Simulation summary

1. tetragonal intermetallic IrMn (#123), [110], [001] shear strain component = +1.2%: DFT-HSE06 (remark: doubtful) E(ε) − E(0) 0.748 meV/atom, σ_shear 1.371 GPa
2. Sr6AgIn (I4/mmm), +0.75% uniaxial strain along [110]: MACE-MPA-0 (machine-learned potential) E(ε) − E(0) 0.202 meV/atom, uniaxial stress (tension positive) 0.193 GPa
3. monoclinic ZrPtS4 (zirconium platinum sulfide) (#10), (100) in-plane biaxial strain of +2%: MACE-MPA-0+D3(BJ) (machine-learned potential) E(ε) − E(0) 6.404 meV/atom, average in-plane stress (tensile positive) 2.465 GPa
4. tetragonal BaCu2O2 (barium copper oxide) (#141), +3% (110) biaxial strain, out-of-plane dimension fixed: DFT (LDA) E(ε) − E(0) 18.55 meV/atom, average in-plane stress (tensile positive) 5.894 GPa
5. Zr2TiS4Se2 (P3m1), +3% uniaxial strain along [11-20]: r2SCAN+D3(BJ) E(ε) − E(0) 7.298 meV/atom, uniaxial stress (tension positive) 3.496 GPa
6. tetragonal intermetallic MnCu4Hg5 (#123), (001) in-plane biaxial strain of +1.2%: DFT-PBEsol (remark: doubtful) E(ε) − E(0) 0.755 meV/atom
7. monoclinic ordered In0.8Al0.2N (#8), (001) in-plane biaxial strain of -1.5%: DFT-r2SCAN E(ε) − E(0) 4.638 meV/atom, average in-plane stress (tensile positive) -3.311 GPa
8. wurtzite GaAs, (11-20) in-plane biaxial strain of +1.5%: DFT-PBEsol E(ε) − E(0) 4.458 meV/atom, average in-plane stress (tensile positive) 2.199 GPa
9. zinc blende HgS, ε_[111] = -2.4%, uniaxial: Stillinger-Weber (force field) E(ε) − E(0) 3.483 meV/atom, uniaxial stress (tension positive) -1.816 GPa
10. monoclinic ordered In0.375Ga0.5Al0.125P (#6), [100], [010] shear strain component = +2.25%: GFN1-xTB (tight binding) E(ε) − E(0) 0.867 meV/atom, σ_shear 0.531 GPa
11. bcc V, ε_[111] = +0.75%, uniaxial: MACE-MPA-0 (machine-learned potential) E(ε) − E(0) 0.050 meV/atom, uniaxial stress (tension positive) 0.158 GPa
12. monoclinic ordered Cu2CdSn0.5Si0.5SSe3 (#8), +3% [001] uniaxial strain, lateral dimensions fixed: SevenNet-l3i5 (machine-learned potential) E(ε) − E(0) 5.509 meV/atom, uniaxial stress (tension positive) 2.472 GPa